At the r²SCAN level, Nb₃Hf₄ in No. 139 shows a density of 11.57 g/cm^3, a mean NN distance of 2.965 Å, a cell parameter a of 3.602 Å, a c lattice constant of 21.96 Å and a mean distance between the hafnium site and the 8 closest atoms of 3.005 Å. According to r²SCAN, ZnAgBaAs₂ in No. 119 has a density of 6.535 g/cm^3, a mean NN distance of 2.797 Å, a cell parameter a of 4.283 Å, a c lattice constant of 12.75 Å and a mean distance between the silver site and the 4 closest atoms of 2.633 Å. At the r²SCAN level, Al₂CuAg in No. 139 shows a density of 6.323 g/cm^3, a mean NN distance of 2.735 Å, a cell parameter a of 3.962 Å, a c lattice constant of 7.541 Å and a mean distance between the aluminum site and the 12 closest atoms of 2.757 Å. According to HSE, In₂CO in No. 122 has a density of 6.566 g/cm^3, a mean NN distance of 2.176 Å, a cell parameter a of 5.002 Å, a c lattice constant of 10.42 Å and a mean distance between the indium site and the 4 closest atoms of 2.197 Å. According to rev-vdW-DF2, SnSe2 in P-4m2 has a density of 5.058 g/cm^3, a mean NN distance of 2.579 Å, a cell parameter a of 3.935 Å, a c lattice constant of 5.866 Å and a mean distance between the tin site and the 4 closest atoms of 2.579 Å. In experiments on SnSe2 (trigonal, P-3m1), the density is 6.01 g/cm³. At the r²SCAN level, Ru₄LaCaP₄ in No. 65 shows a density of 6.800 g/cm^3, a mean NN distance of 2.496 Å, a cell parameter a of 5.702 Å, a unit-cell parameter b of 10.63 Å, a c lattice constant of 5.699 Å and a mean bond length at the Ca site for 16-fold coordination of 3.280 Å. According to r2SCAN+rVV10, ZrTe2 in R-3m has a density of 5.978 g/cm^3, a mean NN distance of 2.906 Å, a cell parameter a of 3.989 Å, a c lattice constant of 20.95 Å and a mean distance between the tellurium site and the 3 closest atoms of 2.906 Å. Experiment gives ZrTe2 (P-3m1) a density of 6.38 g/cm³. According to r2SCAN+rVV10, PtAs₂O₂ in No. 166 (pressurized to 3 GPa) has a density of 8.116 g/cm^3, a mean NN distance of 2.177 Å and a mean first-shell distance ⟨R⟩ for the As site of 2.422 Å. According to r²SCAN, Ba in Im-3m (-1.5% biaxial strain in the (001) plane) has a density of 3.555 g/cm^3, a mean NN distance of 4.369 Å, a distance from barium to the closest atom in its first coordination shell of 4.369 Å, a d_max from Ba to its first coordination shell of 4.369 Å and an ε⊥ (normal to the (001) plane) of 1.506 %. Measurements on unstrained Ba (bcc, Im-3m) find a density of 3594 kg/m³. According to GGA-PBEsol, Sc₄Sb₃As in No. 221 has a density of 5.496 g/cm^3, a mean NN distance of 2.861 Å, a cell parameter a of 5.722 Å, a mean bond length at the Sb site for 6-fold coordination of 2.861 Å and a mean bond length at the As site for 6-fold coordination of 2.861 Å. According to rVV10, K2Ga2S3Te in P3m1 (at 1 GPa) has a density of 3.049 g/cm^3, a mean NN distance of 2.693 Å and a mean distance between the potassium site and the 4 closest atoms of 3.204 Å. At the r²SCAN level, BiAg₆Sb in No. 25 shows a density of 10.14 g/cm^3, a mean NN distance of 2.945 Å, a cell parameter a of 4.847 Å, a unit-cell parameter b of 6.056 Å, a c lattice constant of 5.457 Å and a mean bond length at the Sb site for 12-fold coordination of 3.057 Å. According to GGA-PBEsol, KAsTe2 in R3m has a density of 4.881 g/cm^3, a mean NN distance of 3.046 Å, a cell parameter a of 4.212 Å, a c lattice constant of 24.53 Å and a mean distance between the potassium site and the 6 closest atoms of 3.498 Å. At the r²SCAN level, In2Al5P3Bi4 in R3m shows a density of 5.403 g/cm^3, a mean NN distance of 2.571 Å, a cell parameter a of 4.302 Å, a c lattice constant of 74.42 Å and a mean distance between the bismuth site and the 4 closest atoms of 2.733 Å. According to r²SCAN, SiSO in No. 24 has a density of 2.283 g/cm^3, a mean NN distance of 1.795 Å, a cell parameter a of 4.762 Å, a unit-cell parameter b of 5.661 Å, a c lattice constant of 8.219 Å and a mean bond length at the S site for 2-fold coordination of 2.113 Å. At the GGA-PBEsol level, KNaLi2Be4SbP3 in Cm shows a density of 2.612 g/cm^3, a mean NN distance of 2.385 Å, a cell parameter a of 17.22 Å, a unit-cell parameter b of 3.800 Å, a c lattice constant of 6.590 Å and a β (conventional cell) of 105.6 deg. According to r²SCAN, AuFe₄Hf in No. 216 has a density of 11.88 g/cm^3, a mean NN distance of 2.584 Å, a cell parameter a of 6.944 Å and a mean distance between the hafnium site and the 16 closest atoms of 2.909 Å. According to r²SCAN, IrZrSb in No. 216 ((001) biaxial strain, ε = -2.4%) has a density of 10.89 g/cm^3, a mean NN distance of 2.719 Å, a distance from antimony to the closest atom in its first coordination shell of 2.719 Å, a d_max from Sb to its first coordination shell of 2.719 Å and an ε⊥ (normal to the (001) plane) of 2.241 %. At the HSE level, Hg₄Mg₂Se₃S₃ in No. 1 shows a density of 6.186 g/cm^3, a mean NN distance of 2.528 Å, a cell parameter a of 7.288 Å, a unit-cell parameter b of 7.289 Å, a c lattice constant of 7.299 Å and a mean bond length at the S site for 4-fold coordination of 2.530 Å. At the r²SCAN level, Zr2Pd4ZnAl in P-3m1 shows a density of 8.545 g/cm^3, a mean NN distance of 2.643 Å, a cell parameter a of 4.281 Å, a c lattice constant of 8.575 Å and a mean distance between the palladium site and the 11 closest atoms of 2.782 Å. At the r²SCAN level, LiAgZnGeTe4 in I-4 shows a density of 5.283 g/cm^3, a mean NN distance of 2.658 Å, a cell parameter a of 6.085 Å, a mean bond length at the Li site for 4-fold coordination of 2.706 Å and a mean bond length at the Ag site for 4-fold coordination of 2.767 Å. According to GGA-PBEsol, SnMn₂Sr₂Ge in No. 74 (remark: not the ground state) has a density of 5.370 g/cm^3, a mean NN distance of 2.811 Å, a cell parameter a of 6.304 Å, a unit-cell parameter b of 6.417 Å, a c lattice constant of 14.57 Å and a mean bond length at the Sn site for 4-fold coordination of 2.734 Å. At the r²SCAN level, GaAlSc₂N₄ in No. 160 shows a density of 4.986 g/cm^3, a mean NN distance of 2.144 Å, a cell parameter a of 3.064 Å, a c lattice constant of 29.81 Å and a mean distance between the aluminum site and the 6 closest atoms of 2.099 Å. According to r²SCAN, GaNi₄Ge₃ in No. 229 has a density of 8.742 g/cm^3, a mean NN distance of 2.526 Å, a cell parameter a of 5.833 Å and a mean distance between the gallium site and the 8 closest atoms of 2.526 Å. At the r²SCAN level, Bi₃Cd₂Mg₂Cs in No. 99 shows a density of 6.309 g/cm^3, a mean NN distance of 3.086 Å, a cell parameter a of 4.833 Å, a c lattice constant of 11.64 Å and a mean first-shell distance ⟨R⟩ for the Bi site of 3.000 Å. According to GGA-PBEsol, Lu₂LiO₃H in No. 71 has a density of 10.03 g/cm^3, a mean NN distance of 1.943 Å, a cell parameter a of 3.258 Å, a unit-cell parameter b of 3.499 Å, a c lattice constant of 11.79 Å and a mean distance between the lutetium site and the 9 closest atoms of 2.364 Å. At the rVV10 level, SnGeSb₂S₅ in No. 160 shows a density of 4.375 g/cm^3, a mean NN distance of 2.694 Å, a cell parameter a of 3.953 Å, a c lattice constant of 50.06 Å and a mean first-shell distance ⟨R⟩ for the S site of 2.816 Å. At the r²SCAN level, In₂ZnSiO₆ in No. 146 shows a density of 6.548 g/cm^3, a mean NN distance of 1.890 Å, a cell parameter a of 5.195 Å, a c lattice constant of 13.64 Å and a mean distance between the silicon site and the 6 closest atoms of 1.819 Å. According to r²SCAN, AgCd2InS4 in I-42m has a density of 4.778 g/cm^3, a mean NN distance of 2.505 Å, a cell parameter a of 5.893 Å, a c lattice constant of 11.52 Å and a mean distance between the cadmium site and the 4 closest atoms of 2.546 Å. At the r2SCAN+D3(BJ) level, In2Sb2Te3SSe2 in Pm shows a density of 5.375 g/cm^3, a mean NN distance of 2.643 Å, a cell parameter a of 6.577 Å, a unit-cell parameter b of 5.849 Å, a c lattice constant of 8.457 Å and a β (conventional cell) of 96.68 deg. According to r²SCAN, NbTaHfC₂ in No. 5 has a density of 11.48 g/cm^3, a mean NN distance of 2.201 Å, a mean bond length at the Nb site for 4-fold coordination of 2.185 Å and a mean bond length at the Ta site for 4-fold coordination of 2.179 Å. At the r²SCAN level, PtNi3Se6 in R3 shows a density of 7.744 g/cm^3, a mean NN distance of 2.422 Å, a cell parameter a of 6.200 Å, a c lattice constant of 16.33 Å and a mean distance between the selenium site and the 4 closest atoms of 2.456 Å.